Simulation summary

Formula	System	Theory	Remark	Result
splitting of Si(CH3)3* into co-products Si(CH3)2* and CH3* on the (110) face of molybdenum	-	r²SCAN+rVV10//rev-vdW-DF2	not checked against measurements	ΔEr (each adsorbed species calculated separately) -0.43 eV
unpassivated, adsorbate-free Si(001) surface, 2×1	reaction SiH2(g) → SiH2* (addition to dangling bonds; the Si atom bridges the two sites) at neighbouring atoms of two dimers in one row (bare Si and bare Si), 2.36 nm² cell	rev-vdW-DF2//r²SCAN+rVV10	not checked against measurements; a state with two lone dangling bonds may have a lower, spin-polarized form; a structure isn't fully relaxed	reaction energy from separated reactants to product -3.11 eV
bare ruthenium(0001)	reaction Si(nBu)(OH)3 → C4H11O3Si* + H* (by C-H scission; Si(nBu)(OH)3 = butyltrihydroxysilane), 1.01 nm² cell	optB88-vdW//r²SCAN+rVV10	not checked against measurements	energy change from isolated reactants to adsorbed products, surface annealed -1.62 eV
SiCl2F(a) → SiCl2(a) + F(a) on the Si-terminated (10-12) face of TaSi2	-	r²SCAN+rVV10//rev-vdW-DF2	not checked against measurements	ΔEr (each adsorbed species calculated separately) 0.31 eV
amorphous SiO2 with 4.1 OH per nm²	reaction Ru(PhEt)(Et-chd) → Ru(PhEt)* + Et-chd (Ru(PhEt)(Et-chd) = (1-ethyl-1,4-cyclohexadiene)(ethylbenzene)ruthenium) at a full inhibitor layer of butylphosphonic acid (bound by BuPO3H2 + OH* → PC4H10O3* + H2O; 3.4 per nm²), less one molecule per cell,, 1.45 nm² cell	optB88-vdW//r²SCAN+rVV10	not checked against measurements; one patch of a glass that a learned potential made; the separated products may be too high; the slab has a lower form	reaction energy between isolated reactants and isolated products 1.93 eV
a-HfO2 with a surface OH coverage of 6.7 per nm²	reaction O-[C3H9Si]* + HfCp2Me2 → O-Hf(C5H5)2Me* + [C3H9Si]Me (HfCp2Me2 = bis(cyclopentadienyl)dimethylhafnium) at a full inhibitor layer of (dimethylamino)trimethylsilane (bound by SiMe3(NMe2) + H* → SiC3H9* + C2H7N; 2.5 per nm²), less one molecule per cell,, 1.19 nm² cell	r²SCAN+rVV10	not checked against measurements; one patch of a glass that a learned potential made	adsorbed-product state energy with respect to the isolated reactants 0.02 eV; reaction energy between isolated reactants and isolated products -0.96 eV
the reaction C2H6* → 2 CH3* on Al-terminated θ-CuAl2(001)	-	RPBE//rev-vdW-DF2	not checked against measurements	ΔEr (each adsorbed species calculated separately) -0.06 eV
dissociation of adsorbed CH3C(CH3)OH into adsorbed CH3C(CH3)O and H on Cu(111)	-	RPBE//rev-vdW-DF2	not checked against measurements	ΔEr (each adsorbed species calculated separately) -0.88 eV
reaction Al(C2H5)3* + ScI3* → Al(C2H5)3I* + ScI2* on the Al/Sc-terminated Al3Sc(111) surface	-	RPBE//rev-vdW-DF2	this method puts whole depositions too far uphill	ΔEr (each adsorbed species calculated separately) 0.78 eV
the reaction Ir(EtCp)(CO)* → Ir(CO)* + (EtCp)* on Ir(111)	-	r²SCAN+rVV10//rev-vdW-DF2	this method puts whole depositions too far uphill	ΔEr (each adsorbed species calculated separately) 0.29 eV
dissociation of adsorbed CCHCHCO into adsorbed CCHCHC and O on Rh(111)	-	RPBE//rev-vdW-DF2	not checked against measurements	ΔEr (each adsorbed species calculated separately) 0.10 eV
NH2/NH-terminated amorphous Si3N4 (4.3 NH2/nm², 4.3 NH/nm²)	reaction [C6H4N3]* + Ru(tmm)(CO)3 → [C6H4N3]Ru(tmm)(CO)2* + CO (Ru(tmm)(CO)3 = tricarbonyl(trimethylenemethane)ruthenium) at a full inhibitor layer of benzotriazole (bound by benzotriazole + NH2* → C6H4N3* + NH3; 3.4 per nm²), less one molecule per cell,, 1.16 nm² cell	r²SCAN+rVV10	not checked against measurements; its edge-sharing tetrahedra may be unusually reactive; one patch of a glass that a learned potential made; the slab has a lower form	adsorbed-product state energy with respect to the isolated reactants 0.67 eV; reaction energy between isolated reactants and isolated products 0.68 eV